Computed values

* Cd4 Se2 Sn1 Te3 in R3m: PET-MAD-S 1.6 (machine-learned potential) lowest q = 0 optical phonon frequency ν$_{opt}$ (minus sign if imaginary) 31.67 cm⁻¹
* C3 Ge2 Pb7 in Cm: PET-MAD-S 1.6 (machine-learned potential) lowest q = 0 optical phonon frequency ν$_{opt}$ (minus sign if imaginary) 25.61 cm⁻¹
* iron iridium rhodium silicide (Fe$_{4}$IrRhSi$_{2}$) in P$\bar{4}$m2: PET-OMat-S (machine-learned potential) lowest q = 0 optical phonon frequency ν$_{opt}$ (minus sign if imaginary) 104.4 cm⁻¹
* LaMgBi$_{2}$ intermetallic in I4/mmm: SevenNet-0 (machine-learned potential) lowest q = 0 optical phonon frequency ν$_{opt}$ (minus sign if imaginary) 32.72 cm⁻¹
* MnIn2 in P4/mmm: optPBE-vdW lowest q = 0 optical phonon frequency ν$_{opt}$ (minus sign if imaginary) 73.42 cm⁻¹
* tin selenide (SnSe), two-dimensional crystal, in-plane ε$_{xx}$ = ε$_{yy}$ = +6%: SevenNet-0 (machine-learned potential) lowest q = 0 optical phonon frequency ν$_{opt}$ (minus sign if imaginary) 41.74 cm⁻¹
* La$_{3}$YIn$_{4}$ intermetallic in P4/mmm: MACE-MPA-0 (machine-learned potential) lowest q = 0 optical phonon frequency ν$_{opt}$ (minus sign if imaginary) 42.14 cm⁻¹
* InBi intermetallic in P4/nmm, (100) biaxial strain, ε$_{∥}$ = +4.5%, ε$_{⊥}$ = 0: DFT-r2SCAN lowest q = 0 optical phonon frequency ν$_{opt}$ (minus sign if imaginary) 30.73 cm⁻¹
* ordered Cd$_{0.4}$Hg$_{0.6}$S$_{0.8}$Se$_{0.2}$ in Imm2: MACE-MPA-0 (machine-learned potential) lowest q = 0 optical phonon frequency ν$_{opt}$ (minus sign if imaginary) 20.26 cm⁻¹
* Li4UO5 in I4/m, +2.25% biaxial strain in the (001) plane, other dimensions held: DFT-HSE06 lowest q = 0 optical phonon frequency ν$_{opt}$ (minus sign if imaginary) 96.16 cm⁻¹
* CrCo5 in P4/mmm: MEAM (force field) lowest q = 0 optical phonon frequency ν$_{opt}$ (minus sign if imaginary) 79.81 cm⁻¹
* ScRuAl$_{5}$ intermetallic in P4/mmm: DFT-PBEsol lowest q = 0 optical phonon frequency ν$_{opt}$ (minus sign if imaginary) 170.3 cm⁻¹
* Au$_{4}$Cu$_{3}$ intermetallic in Immm: SevenNet-l3i5 (machine-learned potential) lowest q = 0 optical phonon frequency ν$_{opt}$ (minus sign if imaginary) 40.83 cm⁻¹
* Mo4SiGe in Pmc21: DFT-r2SCAN lowest q = 0 optical phonon frequency ν$_{opt}$ (minus sign if imaginary) 71.12 cm⁻¹
* Ge9 Si2 Sn1 in P$\bar{4}$m2: GFN1-xTB (tight binding) lowest q = 0 optical phonon frequency ν$_{opt}$ (minus sign if imaginary) 34.30 cm⁻¹
* silver molybdenum telluride (Ag$_{4}$MoTe$_{4}$) in I$\bar{4}$2m: PET-OMat-S (machine-learned potential) lowest q = 0 optical phonon frequency ν$_{opt}$ (minus sign if imaginary) 27.47 cm⁻¹
* Mn2Fe4CoNi5 in Pmm2: DFT-PBEsol lowest q = 0 optical phonon frequency ν$_{opt}$ (minus sign if imaginary) 54.49 cm⁻¹
* ordered Ba$_{0.5}$Sr$_{0.5}$CuSF in P4mm: DFT-r2SCAN lowest q = 0 optical phonon frequency ν$_{opt}$ (minus sign if imaginary) 69.22 cm⁻¹
* Ag2CdSiSSe3 in Cm: GAM lowest q = 0 optical phonon frequency ν$_{opt}$ (minus sign if imaginary) 35.69 cm⁻¹
* potassium vanadium nitride (KVN$_{2}$) in Fd$\bar{3}$m: SG4 lowest q = 0 optical phonon frequency ν$_{opt}$ (minus sign if imaginary) -145.2 cm⁻¹, optical birefringence (extraordinary minus ordinary) 0.000
* IrCu$_{6}$ intermetallic in Fmmm: MACE-MPA-0 (machine-learned potential) lowest q = 0 optical phonon frequency ν$_{opt}$ (minus sign if imaginary) -76.28 cm⁻¹
* CuAgNi$_{2}$Al$_{2}$ intermetallic in Amm2: MACE-MPA-0 (machine-learned potential) (remark: doubtful: it relaxed to a cell whose proportions differ from the given one's by over 8%) lowest q = 0 optical phonon frequency ν$_{opt}$ (minus sign if imaginary) 54.42 cm⁻¹
* Li9 N1 Te3 in Pm$\bar{3}$m: MACE-MPA-0+D3(BJ) (machine-learned potential) lowest q = 0 optical phonon frequency ν$_{opt}$ (minus sign if imaginary) 95.26 cm⁻¹
* NbPt2Ni in I4/mmm: DFT-PBEsol lowest q = 0 optical phonon frequency ν$_{opt}$ (minus sign if imaginary) 121.2 cm⁻¹
* TaSi3C4 in Amm2: SevenNet-0 (machine-learned potential) lowest q = 0 optical phonon frequency ν$_{opt}$ (minus sign if imaginary) 130.7 cm⁻¹
* V5RuFe4 in P4/mmm: SevenNet-l3i5 (machine-learned potential) lowest q = 0 optical phonon frequency ν$_{opt}$ (minus sign if imaginary) 37.45 cm⁻¹
* Mn4Fe2InGa in Pmmm: PET-OMat-S (machine-learned potential) lowest q = 0 optical phonon frequency ν$_{opt}$ (minus sign if imaginary) 99.88 cm⁻¹
* CoNi$_{2}$Cu$_{3}$Al$_{6}$ intermetallic in Pm: PET-OMat-S (machine-learned potential) lowest q = 0 optical phonon frequency ν$_{opt}$ (minus sign if imaginary) 65.24 cm⁻¹
* As2 I1 La1 O4 in P4/mmm: MACE-MPA-0 (machine-learned potential) lowest q = 0 optical phonon frequency ν$_{opt}$ (minus sign if imaginary) -259.2 cm⁻¹
* MnFe$_{4}$Co$_{2}$Pt intermetallic in I4/mmm: MACE-MPA-0 (machine-learned potential) lowest q = 0 optical phonon frequency ν$_{opt}$ (minus sign if imaginary) 24.23 cm⁻¹
* AgHSe in Cc: DFT-PBEsol lowest q = 0 optical phonon frequency ν$_{opt}$ (minus sign if imaginary) 44.94 cm⁻¹, photon energy at which the absorption coefficient reaches 10 μm⁻¹ 1.947 eV, reflectivity at 589 nm 31.26 %, refractive index at a wavelength of 589 nm 3.400, absorption index k at 589 nm 0.651, refractive index at a wavelength of 193 nm 1.967
* C$_{8}$H$_{12}$ in C2/c, P = 4 GPa: PET-MAD-S 1.6+D3(BJ) (machine-learned potential) lowest q = 0 optical phonon frequency ν$_{opt}$ (minus sign if imaginary) 103.8 cm⁻¹